Calculated properties

A sheet of rhombohedral tin platinum sulfide Sn<sub>2</sub>PtS<sub>6</sub> [R-3, #148] (2 layers) was studied in HSE06+D3, where its average nearest-neighbor distance equals 2.413 Å, its thickness excluding van der Waals radii equals 8.694 Å and its average spacing between neighboring layers equals 5.940 Å.
Within r2SCAN, the (10-10) surface of Mg5Zn [R32] (9.2 Å film) is found to have an average nearest-neighbor distance of 2.865 Å, a slab thickness between the outermost nuclei of 8.095 Å and a minimum nearest-neighbour distance of 2.712 Å.